Calculated properties

crystal	symmetry	system	theory	V/N [Å3/atom]
TiV₄Mo	F4̄3m	+1.6% uniaxial strain along [001]	DFT-PBE	14.6
YNbSe₄	Cmc2₁	at 1.5 GPa	DFT-PBE	24.7